First-principles data

At the DFT (PBEsol) level, Y substituting for Nd in NdPt2 (Fd-3m) (1 in 8) shows a net spin moment of the cell of 23 μB and a largest spin moment on one atom of 3.090 μB. At the DFT (r2SCAN) level, a neutral Cs interstitial in Cs2NaMnH6 (P-3m1) (60-atom cell) shows a net spin moment of the cell of 11 μB and a largest spin moment on one atom of 1.633 μB. At the r2SCAN+D3(BJ) level, Ir substituting for Ta in Ta2O5 (Cmmm) (1 in 8) shows a net spin moment of the cell of 2 μB. At the HISS level, a neutral Ni_Cu center in PtNiCu₂ (I4/mmm) (32-atom cell) (remark: doubtful) shows a net spin moment of the cell of 9.317 μB. According to mBEEF, a B_Si center in CdSiN₂ (I-42d) (1 in 8) has a net spin moment of the cell of 1 μB and a largest spin moment on one atom of 0.123 μB. At the r2SCAN+rVV10 level, a Zr_La center in La₂FeSnO₆ (R-3) (1 in 6) (remark: not the ground state) shows a net spin moment of the cell of 13 μB and a largest spin moment on one atom of 3.968 μB. According to DFT (PBEsol), an Au_Hg center in AgHg₂AlTe₄ (I-42m) (1 in 8) (remark: doubtful) has a net spin moment of the cell of 0.088 μB and a largest spin moment on one atom of 0.012 μB. At the DFT (PBEsol) level, a neutral I_Ge center in CsGeBrI₂ (P1) (30-atom cell) (remark: doubtful) shows a net spin moment of the cell of 0.163 μB and a largest spin moment on one atom of 0.038 μB. At the DFT (PBEsol) level, a Te_Cl center in K₄AuCl₃ (Pm-3m) (1 in 12) shows a net spin moment of the cell of 1 μB and a largest spin moment on one atom of 0.645 μB. According to r2SCAN+rVV10, a Cd_Lu center in fergusonite LuNbO₄ (1 in 4) has a net spin moment of the cell of 0.983 μB and a largest spin moment on one atom of 0.080 μB. At the DFT (r2SCAN) level, an Al_Pt center in BaPt (P6₃/mmc) (25% Al) (remark: doubtful) shows a net spin moment of the cell of 0.277 μB and a largest spin moment on one atom of 0.026 μB. At the DFT (r2SCAN) level, a neutral V_Pt center (site 4 of 4) in Mg₂Pt₉Ni (P4/mmm) (48-atom cell) (remark: doubtful) shows a net spin moment of the cell of 5.421 μB.